Simulation summary

HSE06 gives a neutral Pd vacancy in YPdAs [P31m] (27-atom cell) a computed E_gap (HOMO-LUMO) of 0.049 eV.

PBEsol gives cubic MnZnCr₄S₈ [F4̄3m] a computed E_gap (HOMO-LUMO) of 0.000 eV and a computed maximum gap around the Fermi energy of 0.317 eV.

HSE06+D3(BJ) predicts that a neutral V_B center (site 1 of 5) in monoclinic Al₃B₅N₅P₃ [Cm] (32-atom cell) has a computed E_gap (HOMO-LUMO) of 0.000 eV.

LDA predicts that a neutral Te_Sb center (next to 2 Se and 4 Te) in a sheet of Sb₂SeTe₂ (20-atom cell) has a computed E_gap (HOMO-LUMO) of 0.000 eV.

r²SCAN gives a Se_Sb center in tetragonal In₄P₂AsSb [P4̄m2] (1 in 4) a computed E_gap (HOMO-LUMO) of 0.000 eV.

vdW-DF2 gives hexagonal BaPdTe [P6₃/mmc] a computed E_gap (HOMO-LUMO) of 0.069 eV.

PBE0 gives Li2VF6 [P42/mnm] a computed E_gap (HOMO-LUMO) of 4.257 eV and a largest local magnetic moment (spin contribution) of 0.838 μ_B.

r2SCAN+SOC predicts that triclinic Ga₇HgP₄As₄ [P1] (middle pair) has a computed E_gap (HOMO-LUMO) of 0.000 eV.

HISS predicts that a Fe_Cu center in triclinic CuWO₄ [P1̄] (1 in 4) (remark: not the ground state) has a computed E_gap (HOMO-LUMO) of 2.386 eV, a net spin magnetic moment per cell of 7 μ_B and a largest local magnetic moment (spin contribution) of 3.560 μ_B.

MS-PBEl gives a neutral V_Sb center (site 1 of 2) in triclinic Ga₇P₃As₂Sb₂ [P1] (28-atom cell) a computed E_gap (HOMO-LUMO) of 0.000 eV.

HSE06 predicts that triclinic InSn₅Ge₆Si₄ [P1] (far pair) has a computed E_gap (HOMO-LUMO) of 0.000 eV.

BEEF-vdW predicts that Ga6PAs2Sb3 [Cm] has a computed E_gap (HOMO-LUMO) of 0.022 eV.

PBEsol predicts that rhombohedral YO [R3̄m] has a computed E_gap (HOMO-LUMO) of 0.000 eV.

HSE06 gives a neutral In_As center (next to 4 In) in monoclinic In₇GaP₆As₂ [Pm] (32-atom cell) a computed E_gap (HOMO-LUMO) of 0.000 eV.

rev-vdW-DF2 predicts that a neutral Ge_S center (site 1 of 2) in trigonal Sn₃GeS₂Se₆ [P3m1] (36-atom cell) has a computed E_gap (HOMO-LUMO) of 0.000 eV.

PBEsol gives RbK3Na2As2 [P3m1] a computed E_gap (HOMO-LUMO) of 0.174 eV.

HSE06 gives SnGe5 [P3m1] a computed E_gap (HOMO-LUMO) of 0.123 eV.

r²SCAN predicts that a Sb_Te center (site 3 of 4) in orthorhombic CdHg₂Te₃ [Pmm2] (8.33% Sb) has a computed E_gap (HOMO-LUMO) of 0.000 eV.

r2SCAN+D3(BJ) gives a Sb_Bi center (site 2 of 3) in trigonal Bi₂Te [P3̄m1] (1 in 24) a computed E_gap (HOMO-LUMO) of 0.000 eV.

HSE06 gives a neutral V_K center in tetragonal CsKS [P4/nmm] (24-atom cell) (remark: doubtful: the run may have ended in a false, metastable or unconverged electronic or spin state) a computed E_gap (HOMO-LUMO) of 0.000 eV.

HSE06 gives monoclinic In₈PAs₆Sb [Cm] a computed E_gap (HOMO-LUMO) of 0.162 eV.

r²SCAN gives tetragonal PdS [P4₂/mmc] a computed E_gap (HOMO-LUMO) of 0.000 eV.

HSE06 gives a neutral Cuᵢ center in hexagonal SrAuAs [P6₃/mmc] (24-atom cell) a computed E_gap (HOMO-LUMO) of 0.000 eV.

HSE06 predicts that a Bi_Se center in rhombohedral ordered MgSe₀.₅Te₀.₅ [R3m] (1 in 16) has a computed E_gap (HOMO-LUMO) of 1.231 eV, a net spin magnetic moment per cell of 1 μ_B and a largest local magnetic moment (spin contribution) of 0.331 μ_B.

r2SCAN+rVV10 gives a Ni_Ga center (3-fold site) in tetragonal FeGa₃ [P4₂/mnm] (1 in 24) (remark: doubtful) a computed E_gap (HOMO-LUMO) of 0.000 eV.

LDA gives an As_Se center (next to 2 Bi, 3 In and 1 La) in monoclinic LaIn₂BiSe₄ [P2/m] (1 in 16) a computed E_gap (HOMO-LUMO) of 0.000 eV.

optPBE-vdW gives monoclinic Cd₂Hg₂STe₃ [Cm] a computed E_gap (HOMO-LUMO) of 0.000 eV.

HSE06 predicts that a P_O center (site 2 of 3) in monoclinic PbTiO₃ [C2/c] (1 in 24) has a computed E_gap (HOMO-LUMO) of 1.430 eV, a net spin magnetic moment per cell of 1 μ_B and a largest local magnetic moment (spin contribution) of 0.447 μ_B.

RS-DDH gives a neutral V_Br center in rhombohedral Sr₂SbBr [R3̄m] (28-atom cell) a computed E_gap (HOMO-LUMO) of 0.832 eV and a largest local magnetic moment (spin contribution) of 0.012 μ_B.

DD-r2SCANH predicts that Cd substituting for Al (site 6 of 8) in Al8AsSb7 [P3m1] (1 in 32) has a computed E_gap (HOMO-LUMO) of 0.000 eV.

HSE06+D3(BJ) predicts that Bi substituting for S in 1T-PtS2 [P-3m1] (1 in 18) has a computed E_gap (HOMO-LUMO) of 0.000 eV.

LDA predicts that a Br_S center (site 1 of 3) in monoclinic Pt₄S₄SeTe₃ [Cm] (1 in 12) has a computed E_gap (HOMO-LUMO) of 0.000 eV.